Computed values

At the PBEsol on HSE06 geometries level, the point defect Ru_Ge in Ge (at the measured lattice, charge -1, spin 1/2, about C3v symmetry, nucleus: Ge with 4 Ge at 2.45 Å, 6.23 Å from the atom with the most spin, mean of 3 alike) (remark: sensitive to the k-mesh; rough, as it's sensitive to the k-mesh; the isotropic part lacks core polarization) shows a ⁷³Ge Fermi contact hyperfine interaction of -25.4 MHz and a uniaxial part (A∥ − A_iso)/2 of the Ge-73 hyperfine tensor of -0.64 MHz.